DFT results

According to GGA-PBEsol, B3NP2 (P3m1) (+1.5% uniaxial strain along [11-20], other dimensions held) has a calculated energy gap of 0.44 eV.

According to GGA-PBE, Sc3In2N5 (I4/mmm) has an electron effective mass m* of 0.27 m0.